Mg3ZnN2O (P4/mmm) by CHGNet 0.3.0 (machine-learned potential) => shear modulus (Hill average) 33.82 GPa, Young's modulus (Hill average) 90.85 GPa, elastic constant C11 174.8 GPa, elastic constant C12 47.41 GPa, elastic constant C13 63.23 GPa, elastic constant C33 173.3 GPa
SrSi2-type barium disilicide, +1.5% biaxial strain in (001), no Poisson relaxation by TPSS (remark: doubtful: the gap is so narrow that the bands may be crossed or inverted) => calculated band gap 0.0 eV; vs experiment: unstrained BaSi2 (orthorhombic): band gap 1.3 eV (polycrystal, resistivity vs temperature)
ordered In<sub>0.5</sub>Al<sub>0.5</sub>P (P-4m2) by LDA => hole mass (harmonic mean over directions) 0.229 m_e
C20H16Cl4Cu4P4 (P-1) by DD-RSH-CAM => calculated smallest direct gap 3.526 eV
Cu<sub>5</sub>Si (pentacopper silicide) (P-62m) by SCAN (remark: doubtful: it includes the strain energy of another functional's geometry) => formation energy -0.1 eV/atom
Zr3CuN (Cmcm) by GGA-PBEsol => density of states within about 0.2 eV of the Fermi level 0.685 states/eV per atom, shear modulus (Hill average) 74.28 GPa, Young's modulus (Hill average) 192.2 GPa, Poisson's ratio (Hill average) 0.294, longitudinal speed of sound in a polycrystal 5.927 km/s, transverse speed of sound in a polycrystal 3.203 km/s
Al<sub>2</sub>Ni (I4/mcm) by EAM (force field) => volume 16 Å³/atom
ordered Cs<sub>0.25</sub>Rb<sub>0.25</sub>K<sub>0.5</sub>SrBi (I4mm), biaxial ε<sub>∥</sub> = +0.8%, (001) plane by r²SCAN => volume 48 Å³/atom
ordered Cd<sub>0.75</sub>Mg<sub>0.25</sub>S<sub>0.5</sub>Te<sub>0.5</sub> (R3m) by MACE-MPA-0 (machine-learned potential) => shear modulus (Hill average) 14.36 GPa, Young's modulus (Hill average) 38.59 GPa, elastic constant C11 63.89 GPa, elastic constant C12 30.19 GPa, elastic constant C13 27.70 GPa, elastic constant C33 72.41 GPa
TaSn<sub>3</sub>Te<sub>8</sub> (P-3m1) by r2SCAN+D3(BJ) => formation energy -0.2 eV/atom
ordered Sc<sub>0.5</sub>In<sub>0.25</sub>Al<sub>0.25</sub>N (P4mm) by PET-OMat-S (machine-learned potential) (remark: without LO-TO splitting) => highest zone-center phonon frequency 725 cm-1
GeF<sub>4</sub> (germanium tetrafluoride) (I-43m), 1 GPa by mBJ => calculated smallest direct gap 9.878 eV